{"formula": "LaPdAl5", "sg": "P4/mmm", "xc": "DFT-PBEsol", "electronic density of states near the Fermi level (within about 0.2 eV) [states/eV per atom]": 0.410, "Hill shear modulus [GPa]": 56.54, "Hill Young's modulus EH [GPa]": 139.1, "stiffness matrix element C11 [GPa]": 176.8, "stiffness matrix element C12 [GPa]": 32.08, "stiffness matrix element C13 [GPa]": 43.61}
{"formula": "TlBi2", "sg": "P6/mmm", "xc": "DFT (LDA)", "electronic density of states near the Fermi level (within about 0.2 eV) [states/eV per atom]": 0.466, "avg. Fermi velocity vF [10⁵ m/s]": 10.91}
{"formula": "CoCu7", "sg": "P-6m2", "xc": "DFT-PBEsol", "electronic density of states near the Fermi level (within about 0.2 eV) [states/eV per atom]": 0.725, "spin polarization near EF [%]": -47.88, "max. atomic spin moment ms [Bohr magnetons]": 1.097}
{"formula": "BaAg2Pd", "sg": "Cmcm", "case": "-1.6% (100) biaxial strain", "xc": "DFT-r2SCAN", "electronic density of states near the Fermi level (within about 0.2 eV) [states/eV per atom]": 0.359, "strain-induced change in total energy [meV per atom]": 2.445, "⟨σ∥⟩ (tension positive) [GPa]": -0.817}
{"formula": "Pt6CdAl", "sg": "P4/mmm", "xc": "DFT-HSE06", "electronic density of states near the Fermi level (within about 0.2 eV) [states/eV per atom]": 0.541}
{"formula": "FeCo2B4", "sg": "Immm", "xc": "DFT-PBEsol", "electronic density of states near the Fermi level (within about 0.2 eV) [states/eV per atom]": 0.523, "spin polarization near EF [%]": -18.67, "Hill shear modulus [GPa]": 131.9, "Hill Young's modulus EH [GPa]": 345.2, "max. atomic spin moment ms [Bohr magnetons]": 1.224, "Poisson's ratio νH in the Hill approximation": 0.308}
{"formula": "PtIr3Al4", "sg": "Im-3m", "xc": "OFR2", "electronic density of states near the Fermi level (within about 0.2 eV) [states/eV per atom]": 0.533}
{"formula": "Rh4Pt", "sg": "R-3m", "xc": "rMS-RPBEl", "electronic density of states near the Fermi level (within about 0.2 eV) [states/eV per atom]": 1.280}